Calculated properties

PET-OMat-S (machine-learned potential) run on NaMg2AlSeS3 (Cm), +2% biaxial strain in the (010) plane finished: strain energy Es = 3.481 meV atom⁻¹, half-trace of the in-plane stress tensor (compression negative) = 1.173 GPa
MACE-MPA-0 (machine-learned potential) run on LaY3Ag4O4 (No. 107), +2% (100) biaxial strain finished: strain energy Es = 6.934 meV atom⁻¹, half-trace of the in-plane stress tensor (compression negative) = 2.762 GPa
MEAM (force field) run on Co5Al7 (No. 38), shear strain of +4.5% between the [100] and [010] directions finished: strain energy Es = 9.361 meV atom⁻¹, τ = 5.057 GPa
r2SCAN run on CsSn2Br5 (No. 140), under uniaxial strain of -3% in the [110] direction finished: strain energy Es = 2.796 meV atom⁻¹, uniaxial normal stress (compression negative) = -0.826 GPa
PBEsol run on scheelite-type barium tungstate (No. 88), +2% (100) biaxial strain finished: strain energy Es = 2.484 meV atom⁻¹, half-trace of the in-plane stress tensor (compression negative) = 1.447 GPa
SevenNet-l3i5 (machine-learned potential) run on V11Mo (No. 71), ε = +1.5% along [010], all other strain components zero finished: strain energy Es = 2.375 meV atom⁻¹, uniaxial normal stress (compression negative) = 3.671 GPa
r2SCAN run on tetragonal strontium hafnate, under uniaxial strain of +1.5% in the [110] direction finished: strain energy Es = 2.493 meV atom⁻¹, uniaxial normal stress (compression negative) = 4.074 GPa
PBEsol run on Fe3Si2 (No. 166), -1.5% (0001) biaxial strain (remark: doubtful) finished: strain energy Es = 8.901 meV atom⁻¹
PBEsol run on Au8In (No. 139), under uniaxial strain of -0.75% in the [110] direction finished: strain energy Es = 0.184 meV atom⁻¹, uniaxial normal stress (compression negative) = -0.303 GPa
PET-OMat-S (machine-learned potential) run on Cr3Se4 (No. 2), biaxially strained by +3% in the (001) plane, cell otherwise fixed (remark: doubtful) finished: strain energy Es = 14.64 meV atom⁻¹, half-trace of the in-plane stress tensor (compression negative) = 3.771 GPa
r2SCAN+D3(BJ) run on ordered SbGaS0.5Se2.5 (No. 8), under uniaxial strain of -1.5% in the [001] direction finished: strain energy Es = 1.209 meV atom⁻¹, uniaxial normal stress (compression negative) = -0.994 GPa
rVV10 run on C13H6Cl2N3O2 (No. 14), -3% (001) biaxial strain finished: strain energy Es = 1.627 meV atom⁻¹, half-trace of the in-plane stress tensor (compression negative) = -0.784 GPa